DFT results

CsAlBiH (space group No. 156) by HLE16 (remark: doubtful) => hole mass (harmonic mean over directions) 0.167 m_e